DFT results

Compound; Symmetry; System; Theory; Volume per atom [Å^3/atom]
Mg₂Zr₂Mn; I4/mmm; [110] axis strained uniaxially by -3%; PBEsol; 19.9
CdHgZn₂Te₄; Cm; -0.5% equibiaxial strain in (001); PET-OMat-S (machine-learned potential); 32.9